HISS gives V_As near the In$_{0.5}$Al$_{0.5}$As/In$_{0.5}$Ga$_{0.5}$As(001) interface, with the In$_{0.5}$Al$_{0.5}$As pseudomorphic (2.2 Å into the In0.5Al0.5As from interface 1, at a site bonded to 2 Al + 2 In, Fermi level at the VBM of In0.5Ga0.5As, against grey As) (remark: one site in one model; not checked against measurements) an E$_{f}$ (q = +3) of 3.09 eV, an E$_{f}$ (q = +2) of 3.22 eV, an E$_{f}$ (q = +1) of 2.81 eV, an E$_{f}$ (q = 0) of 3.88 eV and an E$_{f}$ (q = -1) of 4.88 eV.
HISS predicts that Zn replacing Si near the interface of an amorphous SiO$_{2}$ layer on amorphous InGaZnO$_{4}$ (0.5 Å into the amorphous SiO2 from interface 2, at a site bonded to 4 O, Fermi level at the VBM of amorphous InGaZnO4, against hcp Zn and Si) (remark: one site in one model; includes a wider rearrangement of the stack; a hybrid's energy for a metal is a doubtful reference; not checked against measurements) has an E$_{f}$ (q = 0) of 7.79 eV.
r2SCAN+rVV10//rev-vdW-DF2 gives Rh(cyclo[C(CHCH3)CHCHCHCH])(cod) adsorbed on Rh(100) (cod: 1,5-cyclooctadiene) (remark: the same calculation in rev-vdW-DF2 missed its lab check; an adsorbate's ring lies on the surface, and has nearly left its metal; some starts fell apart, so it may be short-lived) a formation energy E$_{f}$ with respect to solid rhodium and gaseous CH$_{4}$ and H$_{2}$ of 12.69 eV.
rev-vdW-DF2 gives atomic H adsorbed on Mo(110) precovered with 10.7 CO per nm² (1.12 nm² cell) (remark: this method missed its lab check on clean surfaces) a ΔE$_{f}$ (vs. H$_{2}$(g)) of -0.52 eV and a ΔE$_{ads}$ relative to the clean surface (positive = weaker adsorption) of 0.18 eV.
r2SCAN+rVV10//rev-vdW-DF2 gives Ir(CH2CHCHCH2)Cp adsorbed on Ir(211) precovered with 1.6 (Cp) per nm² (slab cell with a surface area of 1.82 nm²) (remark: the same calculation in rev-vdW-DF2 missed its lab check on clean surfaces) a formation energy (against Ir(CH2CHCHCH2)Cp(g)) of -4.30 eV and a ΔE$_{ads}$ relative to the clean surface (positive = weaker adsorption) of 0.80 eV.
DD-PBE0 gives a single H₂O (molecular or dissociated into 2 OH) in a-GaZnO (Ga:Zn = 1:2) (at a site beside a void where it rests at charge 0 as two hydroxyls, with O bonded to Zn at 1.98 Å, Zn at 2.00 Å, Zn at 2.11 Å, and O bonded to Zn at 1.89 Å, Zn at 1.94 Å, Zn at 2.22 Å, Fermi level at the conduction band minimum, against water vapour) (remark: a learned potential made the glass; not checked against measurements, and a related check on crystals missed; without dispersion; one site in one model) an E$_{f}$ (q = 0) of -1.32 eV.
r2SCAN+rVV10//rev-vdW-DF2 gives Hf(MeCp)(CH3) adsorbed on Hf/N-terminated HfN(100) (remark: the same calculation in rev-vdW-DF2 missed its lab check) a formation energy E$_{f}$ with respect to solid hafnium and gaseous CH$_{4}$ and H$_{2}$ of 5.24 eV.
HISS predicts that O interstitial in amorphous In-Zn-O (In:Zn = 5:1) (site stable as a peroxide at charge 0, O coordinated by In (2.26 Å) and In (2.33 Å), its partner O by Zn (2.06 Å), In (2.29 Å) and In (2.36 Å), with E$_{F}$ at the CBM and the chemical potential taken from ½O$_{2}$) (remark: a learned potential made the glass; not checked against measurements, and a related check on crystals missed; one site in one model; includes a lasting rearrangement of the glass) has an E$_{f}$ (q = -2) of -1.56 eV.
RPBE//rev-vdW-DF2 gives NH$_{2}$* on CsCl-structured RuSi(110), Ru/Si-terminated, precovered with 10.3 Si nm⁻² (slab cell with a surface area of 0.97 nm²) (remark: the same calculation in rev-vdW-DF2 missed its lab check on clean surfaces) a ΔE$_{f}$ [NH$_{3}$(g)/H$_{2}$(g) reference] of -0.35 eV and a ΔE$_{ads}$ relative to the clean surface (positive = weaker adsorption) of -0.53 eV.
RPBE//rev-vdW-DF2 predicts that SiH2CH3 adsorbed on Si-terminated MnP-type RhSi(011) (axes b < a < c) precovered with 4.4 CH2CHCH2 per nm² (slab cell with a surface area of 1.58 nm²) (remark: the same calculation in rev-vdW-DF2 missed its lab check on clean surfaces) has an energy of formation from CH$_{4}$(g), SiH$_{4}$(g) and H$_{2}$(g) of 1.16 eV and a ΔE$_{ads}$ relative to the clean surface (positive = weaker adsorption) of 1.40 eV.
DFT-HSE06 gives interstitial F in a non-crystalline In-Ga-Zn mixed oxide (In:Ga:Zn = 3:1:2 by moles of metal) (site where it relaxes to a fluoride ion in the -1 charge state, d(F–In) = 2.27, 2.28, 2.44 Å, E$_{F}$ = E$_{C}$, μ_F = ½E(F$_{2}$)) (remark: a learned potential made the glass; not checked against measurements; one site in one model; includes a lasting rearrangement of the glass) an E$_{f}$ (q = -1) of -2.80 eV.
rev-vdW-DF2 gives SiH adsorbed on the Si-terminated Mo$_{3}$Si(110) surface precovered with 14.8 Si atoms/nm² (slab cell with a surface area of 1.35 nm²) (remark: this method missed its lab check on clean surfaces; an adsorbed state may be short-lived; the layer has a lower arrangement that the search missed) a ΔE$_{f}$ [SiH$_{4}$(g)/H$_{2}$(g) reference] of 0.01 eV and a ΔE$_{ads}$ relative to the clean surface (positive = weaker adsorption) of 0.69 eV.
HISS predicts that W replacing Ga near the interface of an amorphous HfO$_{2}$ layer on amorphous InGa$_{3}$Zn$_{2}$O$_{8}$ (0.9 Å into the amorphous InGa3Zn2O8 from interface 2, at a site bonded to 4 O, Fermi level at the VBM of amorphous InGa3Zn2O8, against bcc W and α-Ga) (remark: one site in one model; a hybrid's energy for a metal is a doubtful reference; not checked against measurements) has an E$_{f}$ (q = +1) of -1.09 eV and an E$_{f}$ (q = 0) of 2.69 eV.
rev-vdW-DF2 gives SiH$_{2}$Cl on Co/Si-terminated CoSi(100) + 3.2 Me-amd/nm² precoverage (1.56 nm² cell, Me-amd: N,N'-dimethylacetamidinate) (remark: this method missed its lab check on clean surfaces; the layer has a lower arrangement that the search missed) an energy of formation from SiH$_{4}$(g), HCl(g) and H$_{2}$(g) of -1.54 eV.
DD-PBE0 gives interstitial H in amorphous In-Sn oxide (In:Sn = 9:1) (mean over sites, Fermi level at the conduction band minimum, against ½H2) (remark: a learned potential made the glass; not checked against measurements) an E$_{f}$ (q = +1) of -1.00 eV and an E$_{form}$ at charge -1 (only hydride sites included at charge -1) of 1.49 eV.
DFT-HSE06 predicts that Ga_Si near the SiO$_{2}$/Al$_{0.25}$Ga$_{0.75}$N heterointerface on the polar faces (1.2 Å into the amorphous SiO2 from interface 2, the N face, (000-1), of Al0.25Ga0.75N against SiO2, at a site bonded to 1 N + 3 O, Fermi level at the VBM of Al0.25Ga0.75N, against α-Ga and Si) (remark: one site in one model; includes a wider rearrangement of the stack; a hybrid's energy for a metal is a doubtful reference; not checked against measurements) has an E$_{f}$ (q = +1) of 1.87 eV.